DFT results

PBE+D3(BJ) run on Ti₂SiTe₆ (C2/m), +1% biaxial strain in the (001) plane finished: distance from Ti to its farthest first-shell neighbor = 2.791 Å, perpendicular strain ε⊥ along the (001) normal = -0.834 %
PBEsol run on TiSi (Cmmm), +1% uniaxial strain along [001] finished: distance from Ti to its farthest first-shell neighbor = 2.811 Å, average lateral strain = -0.365 %
r²SCAN run on NbTi₃Si₂Ge₂ (Pmmm), +1% uniaxial strain along [001] finished: distance from Ti to its farthest first-shell neighbor = 2.984 Å, average lateral strain = -0.410 %
r²SCAN+D3(BJ) run on TiF₂Cl₂ (Cmmm) finished: distance from Ti to its farthest first-shell neighbor = 1.943 Å
r²SCAN run on WTiRu2O8 (P2/m), +0.75% uniaxial strain along [001] finished: distance from Ti to its farthest first-shell neighbor = 2.000 Å, average lateral strain = -0.326 %
PBE run on E-phase TiNiSi, at 9 GPa finished: distance from Ti to its farthest first-shell neighbor = 2.853 Å, (V − V0)/V0 = -4.573 %
PBEsol run on HfTi7Si8 (Pm), -4.5% biaxial strain in the (001) plane finished: distance from Ti to its farthest first-shell neighbor = 2.810 Å, perpendicular strain ε⊥ along the (001) normal = 4.689 %
r²SCAN run on Ti₂PtPdSi₂ (Pmn2₁), +1.2% uniaxial strain along [001] finished: distance from Ti to its farthest first-shell neighbor = 3.369 Å, average lateral strain = -0.356 %